Computed values

Formula & Space group & System & Functional & Remark & Result \\
\hline
monoclinic HfO₂ & - & hydrogen–nitrogen complex (Hᵢ–Nᵢ), spin-polarized, total moment 0 μB at charge state +2 and 1 μB at charge state +1, not the lowest-energy structure but a metastable one at charge state +2 & r²SCAN & a lower electronic state was found; one charge is never the lowest (negative U); one vibration describes it poorly; the host also self-traps holes; such barriers missed their lab check, and real ones can be far lower & classical activation energy for hole capture at charge +1, from the CC diagram 0.16 eV \\
α-quartz SiO₂ & - & silicon vacancy (VSi), spin-polarized, total moment 1 μB at charge state -1 and 0 μB at charge state -2, not the lowest-energy structure but a metastable one at charge state -1 & HSE06 & one charge is never the lowest (negative U); from an extrapolated curve; such barriers missed their lab check, and real ones can be far lower & classical activation energy for hole capture at charge -2, from the CC diagram 1.42 eV \\
GaN & - & strontium dopant on a gallium site (SrGa), total magnetic moment 2 μB for q = +1 and 1 μB for q = 0 & HSE06 & the carrier changes its orbital on the way; such barriers missed their lab check, and real ones can be far lower & classical activation energy for hole capture at charge 0, from the CC diagram 0.04 eV \\
beta-Ga₂O₃ & - & interstitial carbon atom (Cᵢ), spin-polarized, total moment 1 μB at charge state +1 and 0 μB at charge state 0, not the lowest-energy structure but a metastable one at charge state +1 & r²SCAN & one charge is never the lowest (negative U); such barriers missed their lab check, and real ones can be far lower & classical activation energy for electron capture at charge +1, from the CC diagram 0.01 eV; Marcus-theory energy barrier to electron capture, initial charge +1 0.01 eV \\
InGaZnO4 & P2/m & vacancy of Ga next to a vacancy of O, with its cations ordered, on the O site with 2 Ga + 2 Zn neighbours at a mean 1.99 Å, net spin 1 μB at charge +2 and 2 μB at charge +1, in a metastable form at charge +2 & HSE06 & may be a broken-symmetry spin state; one charge is never the lowest (negative U); such barriers missed their lab check, and real ones can be far lower & classical activation energy for electron capture at charge +2, from the CC diagram 1.41 eV; classical activation energy for hole capture at charge +1, from the CC diagram 0.11 eV \\
β-Si₃N₄ & - & aluminum dopant on a silicon site (AlSi), total magnetic moment 1 μB for q = 0 and 0 μB for q = -1 & HISS & from an extrapolated curve; such barriers missed their lab check, and real ones can be far lower & classical activation energy for hole capture at charge -1, from the CC diagram 0.01 eV \\
wurtzite AlN & P63mc & interstitial H, net spin 0 μB at charge +1 and 1 μB at charge 0, in a metastable form at charge +1 & r²SCAN & one charge is never the lowest (negative U); the carrier changes its orbital on the way; one vibration describes it poorly; from an extrapolated curve; such barriers missed their lab check, and real ones can be far lower & classical activation energy for electron capture at charge +1, from the CC diagram 0.22 eV; Marcus-theory energy barrier to electron capture, initial charge +1 0.14 eV; activation barrier for capture of a hole at charge 0, Marcus model 0.01 eV \\
monoclinic ZrO₂ & P2₁/c, no. 14 & ruthenium dopant on a zirconium site (RuZr), total magnetic moment 2 μB for q = 0 and 1 μB for q = -1 & HISS & such barriers missed their lab check, and real ones can be far lower & classical activation energy for electron capture at charge 0, from the CC diagram 1.13 eV; Marcus-theory energy barrier to electron capture, initial charge 0 1.12 eV \\
alpha-Al2O3 & R-3c & Se on O's site, net spin 0 μB at charge +2 and 1 μB at charge +1 & HSE06 & one charge is never the lowest (negative U); a lower electronic state was found; one vibration describes it poorly; such barriers missed their lab check, and real ones can be far lower & classical activation energy for electron capture at charge +2, from the CC diagram 2.09 eV; Marcus-theory energy barrier to electron capture, initial charge +2 1.12 eV; classical activation energy for hole capture at charge +1, from the CC diagram 0.01 eV; activation barrier for capture of a hole at charge +1, Marcus model 0.00 eV \\
hexagonal La2O3 & P-3m1 & vacancy of La, net spin 0 μB at charge -1 and 1 μB at charge -2, in a metastable form at charge -2 & HISS & a lower electronic state was found; one charge is never the lowest (negative U); the carrier changes its orbital on the way; one vibration describes it poorly; from an extrapolated curve; such barriers missed their lab check, and real ones can be far lower & classical activation energy for electron capture at charge -1, from the CC diagram 0.07 eV \\
Si & - & gallium–carbon complex (Ga(Si)–Cᵢ), spin-polarized, total moment 0 μB at charge state +1 and 1 μB at charge state 0, not the lowest-energy structure but a metastable one at charge state 0 & r²SCAN & it has rearranged away from the named sites; one vibration describes it poorly; the carrier changes its orbital on the way; from an extrapolated curve; such barriers missed their lab check, and real ones can be far lower & classical activation energy for electron capture at charge +1, from the CC diagram 0.06 eV; Marcus-theory energy barrier to electron capture, initial charge +1 0.03 eV \\
bixbyite In2O3 & Ia-3 & Cu on In's site, on the In site with 6 O neighbours at a mean 2.18 Å, net spin 2 μB at charge 0 and 1 μB at charge -1, in a metastable form at charge -1 & r²SCAN & one charge would lose its carrier to a band; the host also self-traps holes; from an extrapolated curve; such barriers missed their lab check, and real ones can be far lower & classical activation energy for hole capture at charge -1, from the CC diagram 0.29 eV; activation barrier for capture of a hole at charge -1, Marcus model 0.26 eV \\
diamond-cubic Ge & Fd-3m & Cu on Ge's site, net spin 1 μB at charge -2 and 0 μB at charge -3 & DD-r2SCAN & from an extrapolated curve; such barriers missed their lab check, and real ones can be far lower & classical activation energy for hole capture at charge -3, from the CC diagram 1.72 eV \\
4H-SiC & P63mc & Ir on Si's site, on the hexagonal site of Si, net spin 0 μB at charge +1 and 1 μB at charge 0 & HSE06 & from an extrapolated curve; such barriers missed their lab check, and real ones can be far lower & classical activation energy for electron capture at charge +1, from the CC diagram 0.97 eV \\
GaAs & - & interstitial iridium atom (Irᵢ), total magnetic moment 1 μB for q = 0 and 0 μB for q = -1 & HSE06 & the carrier changes its orbital on the way; such barriers missed their lab check, and real ones can be far lower & classical activation energy for electron capture at charge 0, from the CC diagram 0.00 eV; Marcus-theory energy barrier to electron capture, initial charge 0 0.00 eV \\
zinc-blende SiGe & F-43m & interstitial Ge, an ordered alloy, net spin 1 μB at charge +1 and 0 μB at charge 0, in a metastable form at charge +1 & HISS & one charge is never the lowest (negative U); the same atoms are lower as another defect; one vibration describes it poorly; from an extrapolated curve; such barriers missed their lab check, and real ones can be far lower & classical activation energy for electron capture at charge +1, from the CC diagram 0.67 eV \\